First-principles data

[GFN1-xTB (tight binding)] zinc-blende GaAs in F-43m, +3% uniaxial strain along [110]: E_strain = 4.821 meV/atom, axial stress under uniaxial loading (tensile positive) = 2.101 GPa
[SevenNet-l3i5 (machine-learned potential)] HfZrGe2O8 in I-4, +2.25% biaxial strain in the (100) plane, other dimensions held: E_strain = 14.94 meV/atom, mean biaxial stress (tension positive) = 9.402 GPa
[PBE+D3(BJ)] 2H-tungsten diselenide in P6₃/mmc, no. 194, +3% strain applied along the [11-20] axis: E_strain = 9.669 meV/atom, axial stress under uniaxial loading (tensile positive) = 5.063 GPa
[GGA-PBE] rhombohedral SiGe in R3m, no. 160, -0.5% (0001) biaxial strain: E_strain = 0.647 meV/atom, mean biaxial stress (tension positive) = -0.920 GPa
[PET-OMat-S (machine-learned potential)] orthorhombic Ga₂Cr₃V₃ in Pmm2, no. 25, shear strain of +3.38% between the [001] and [010] directions: E_strain = 3.472 meV/atom, stress in shear = 2.488 GPa
[PET-OMat-S (machine-learned potential)] orthorhombic Si₅C₃Ge₂ in Imm2, no. 44, +2% (001) biaxial strain: E_strain = 7.131 meV/atom, mean biaxial stress (tension positive) = 4.006 GPa
[PET-OMAD-S (machine-learned potential)] rhombohedral AlInCdO₄ in R3m, no. 160, +2% strain applied along the [0001] axis: E_strain = 2.928 meV/atom, axial stress under uniaxial loading (tensile positive) = 3.854 GPa
[GGA-PBEsol] mohite (dicopper tin trisulfide), -3.6% strain applied along the [010] axis: E_strain = 6.576 meV/atom, axial stress under uniaxial loading (tensile positive) = -2.848 GPa